a mean-field microkinetic model on RPBE//rev-vdW-DF2 (worse than guessing on published processes) run on thermal ALD of NiAl on Al/Ni-terminated NiAl(110) from Ni(tmeda)Cl2, then Al(CH3)3, doses: 10 Pa for 2 s then 100 Pa for 10 s, with 5 s purges, tmeda: tetramethylethylenediamine (remark: this model missed its lab check; the model has no sink for the precursor's carbon, so any that stays limits growth; the precursor may be bound too weakly, as this method favours another spin; no growth of NiAl, with solid C favoured; that may be false, as this functional puts deposition too far uphill; not yet steady) finished: net number of Al atoms deposited per unit area per cycle at 300 °C = 0.025 atoms/nm², net number of Ni atoms deposited per unit area per cycle at 300 °C = 0.0070 atoms/nm², net number of Al atoms deposited per unit area per cycle at 400 °C = 0.48 atoms/nm², net number of Ni atoms deposited per unit area per cycle at 400 °C = 0.00 atoms/nm²
a mean-field microkinetic model on rev-vdW-DF2 (worse than guessing on published processes) run on thermal ALD of Al3Ta on Al-terminated Al3Ta(110) from TaI5, then Al(CH3CH(CH2)CH3)3, doses: 10 Pa for 2 s then 100 Pa for 10 s, with 5 s purges (remark: this model missed its lab check; growth from the precursor alone may be false; saturation is unsure, as dense layers rebuild the surface; no growth of Al3Ta; that may be false, as this functional puts deposition too far uphill; the co-reactant alone keeps depositing its own metal) finished: net number of Al atoms deposited per unit area per cycle at 100 °C = 0.00 atoms/nm², net number of Ta atoms deposited per unit area per cycle at 100 °C = 0.00 atoms/nm²
a mean-field microkinetic model on r2SCAN+rVV10//rev-vdW-DF2 (worse than guessing on published processes) run on thermal atomic layer deposition of Al3Ti from Ti(C6H6)2, followed by AlCl3 and then H2, on the Al-terminated Al3Ti(110) surface, doses: 10 Pa for 2 s then 100 Pa for 10 s then 100 Pa for 10 s, with 5 s purges (remark: this model missed its lab check; the model has no sink for the precursor's carbon, so any that stays limits growth; saturation is unsure, as dense layers rebuild the surface; etching, with solid TiC favoured; that may be false, as this functional puts deposition too far uphill) finished: net number of Al atoms deposited per unit area per cycle at 400 °C = -0.68 atoms/nm², net number of Ti atoms deposited per unit area per cycle at 400 °C = -0.23 atoms/nm²
a mean-field microkinetic model on optB88-vdW//rev-vdW-DF2 (worse than guessing on published processes) run on thermal ALD of RhAl on Al/Rh-terminated RhAl(110) from Rh(C2H4)2Cp, then Al(CH3)3, doses: 10 Pa for 2 s then 100 Pa for 10 s, with 5 s purges (remark: this model missed its lab check; the model has no sink for the precursor's carbon, so any that stays limits growth; no growth of RhAl, with solid C favoured; that may be false, as this functional puts deposition too far uphill) finished: net number of Al atoms deposited per unit area per cycle at 100 °C = 0.00 atoms/nm², net number of Rh atoms deposited per unit area per cycle at 100 °C = 0.00 atoms/nm²